When an S atom (in a molecule with no bond to the surface; bonded to 3 O and C) of intact adsorbed MeSO3H on α-cristobalite SiO2(101) surface with 4.9 single silanol groups per nm² (at a coverage of 0.61/nm²) is calculated with HSE06 ΔSCF on r²SCAN+rVV10 geometries (remark: not checked against measurements), the ΔEB(S 2p3/2) relative to gas-phase MeSO3H (S bound to 3 O and C) is -0.53 eV.
When an S atom (bonded to H and C, and to Cu of the surface) of intact adsorbed PhSH on adsorbate-free Cu(111) (at a coverage of 1.14/nm²) is calculated with RPBE ΔSCF on r²SCAN+rVV10 geometries (remark: not checked against measurements), the core-level S 2p3/2 binding-energy shift (relative to S bonded to H and C in gaseous PhSH, after adding the adsorbate-free surface's work function) is -0.80 eV.
When an S atom (bonded to 3 Ir of the surface) of adsorbed atomic S on Ir(111)-(2×2)-O (θ = 1/4, fcc sites) (at a coverage of 0.98/nm²) is calculated with PBEsol ΔSCF on r²SCAN+rVV10 geometries (remark: not checked against measurements), the sulfur 2p3/2 core-electron binding energy shift (ΔCEBE) from S bonded to 2 H in gaseous H2S, after addition of the work function of the surface without adsorbate is -2.31 eV.
We ran PBEsol ΔSCF on r²SCAN+rVV10 geometries on an S atom (bonded to 3 Ru of the surface) of reacted H2S (split into S (on Ru) and 2 × H (on Ru)) on adsorbate-free Ru(0001) (at a coverage of 0.99/nm²) (remark: not checked against measurements; other products may be lower) and found that its sulfur 2p3/2 core-electron binding energy shift (ΔCEBE) from S bonded to 2 H in gaseous H2S, after addition of the work function of the surface without adsorbate is -3.39 eV.